First-principles data

Mn₂S₃ [R3̄c, #167], under 3 GPa pressure
functional: DFT (PBEsol)
dilatation ΔV/V: -2.846 %

Ca₄Cu₃Zn [Pmm2, #25]
functional: SevenNet-0 (machine-learned potential)
lowest ω_opt(Γ) (< 0 if imaginary): 51.38 cm^-1

ZnCl2, sheet, +1.5% biaxial strain in its plane
functional: DFT (PBEsol)
average distance from each atom to its closest neighbor: 2.458 Å
height difference Δz between the highest and lowest atoms: 2.683 Å
minimum distance from Cl to its nearest neighbors: 2.458 Å
maximum first-shell Cl–neighbour separation r_max: 2.458 Å

TiTa2Fe3 [P4/mmm]
functional: DFT (r2SCAN)
remark: doubtful
E_f: -0.11 eV per atom

LaPd₅Al₄ [P4/mmm, #123]
functional: DFT (r2SCAN)
density of states N(E) averaged over approximately EF ± 0.2 eV: 0.335 states/eV per atom
G_VRH: 51.26 GPa
E_Hill: 137.0 GPa
C11: 168.6 GPa
C12: 128.7 GPa
C13: 106.1 GPa

VSCl [C2/m, #12]
functional: DFT (r2SCAN)
remark: doubtful: it includes the strain energy of another functional's geometry
E_f: -1.27 eV per atom

Sb₂O₃ [P6₃mc, #186], under 12 GPa pressure
functional: hybrid DFT (HSE06)
computed E_gap: 1.38 eV
experiment: Sb2O3 (senarmontite, Fd-3m) at ambient pressure: band gap = 4.2 eV

NaLi3PtO4 [P1]
functional: MACE-MPA-0 (machine-learned potential)
E_f: -1.38 eV per atom

KOsOCl₄ [C2/m, #12], +0.8% [010] uniaxial strain
functional: r2SCAN+D3(BJ)
remark: doubtful: the k-mesh, or the interpolation on it, may be too coarse
magnetic moment: 0.14 Bohr magnetons per atom

GaB3N2P2, sheet, +2% uniaxial strain in its plane, at right angles to a shortest lattice vector
functional: WC
remark: doubtful
electron affinity (EA): 3.47 eV

RhCo₆Pt [P6̄m2, #187]
functional: AM05
magnetic moment: 1.41 Bohr magnetons per atom

Ta₅Fe [P4/mmm, #123]
functional: DFT (LDA)
computed E_gap: 0.00 eV

LaScCu₂Ni₂ [P3̄m1, #164]
functional: DFT (PBEsol)
density of states N(E) averaged over approximately EF ± 0.2 eV: 0.648 states/eV per atom

RbNaLiNiO₂ [I4̄m2, #119]
functional: AM05
magnetic moment: 0.17 Bohr magnetons per atom

Fe₄ZnGaN₂ [P6̄m2, #187]
functional: PET-OMat-S (machine-learned potential)
remark: doubtful: it relaxed to a cell whose proportions differ from the given one's by over 8%
G_VRH: 59.42 GPa
E_Hill: 153.8 GPa
C11: 188.7 GPa
C12: 94.03 GPa
C13: 83.07 GPa
C33: 223.6 GPa

IrNiSi₄ [R3̄m, #166]
functional: DFT (r2SCAN)
density of states N(E) averaged over approximately EF ± 0.2 eV: 0.184 states/eV per atom